Computed values

[PBEsol] PdNi (R-3m): near-Fermi-level density of states (DOS, window half-width ≈ 0.4 eV) = 1.501 states/eV per atom, degree of spin polarisation around E_F = -56.59 %, largest local magnetic moment (spin contribution) = 0.843 μB
[r2SCAN] CuAg₂Ir₆Co₃ (#6): near-Fermi-level density of states (DOS, window half-width ≈ 0.4 eV) = 0.873 states/eV per atom, degree of spin polarisation around E_F = -5.85 %, largest local magnetic moment (spin contribution) = 2.085 μB
[r2SCAN] LiAlGe (F-43m): near-Fermi-level density of states (DOS, window half-width ≈ 0.4 eV) = 0.021 states/eV per atom
[PBEsol] Co (cobalt metal) (#225), substitutional tin atom, 1 out of 27: near-Fermi-level density of states (DOS, window half-width ≈ 0.4 eV) = 1.118 states/eV per atom, degree of spin polarisation around E_F = -58.76 %, largest local magnetic moment (spin contribution) = 1.622 μB
[r2SCAN] Ga4Al2N5P (P3m1), neutral Ga vacancy (site 2 of 4), 36-atom cell: near-Fermi-level density of states (DOS, window half-width ≈ 0.4 eV) = 0.164 states/eV per atom
[PBEsol] Ni₃CoSi₄ (#146), cobalt-site platinum, 1 out of 4: near-Fermi-level density of states (DOS, window half-width ≈ 0.4 eV) = 0.328 states/eV per atom
[PBEsol] TaMoN2 (P63/mmc), C substituting for N, 1 in 16 (remark: doubtful: the cells may differ in a second way, such as a distortion that only some of them made, so their differences needn't come from the stated change): near-Fermi-level density of states (DOS, window half-width ≈ 0.4 eV) = 0.261 states/eV per atom
[SCAN] SnLiSc (#216): near-Fermi-level density of states (DOS, window half-width ≈ 0.4 eV) = 0.188 states/eV per atom
[PBE] C15 Ir₂Sc: near-Fermi-level density of states (DOS, window half-width ≈ 0.4 eV) = 0.750 states/eV per atom
[rev-vdW-DF2] MoTaS₃Se (#156), neutral sulfur antisite on the tantalum site, calculated in a cell of 24 atoms: near-Fermi-level density of states (DOS, window half-width ≈ 0.4 eV) = 0.156 states/eV per atom
[PBE] WN (tungsten mononitride) (#186): near-Fermi-level density of states (DOS, window half-width ≈ 0.4 eV) = 0.653 states/eV per atom
[vdW-DF-cx] TiNb2N3 (Cmcm): near-Fermi-level density of states (DOS, window half-width ≈ 0.4 eV) = 0.383 states/eV per atom